Compound  Theory  Remark  Formation energy E_f per cation (crystalline oxide reference) [eV]
a-SiO2/largely crystalline HfO2 stack with a dipole layer of 50% C/50% Ta oxide  DFT (r2SCAN)  a learned potential made the glass; the threshold shift missed its lab check  0.117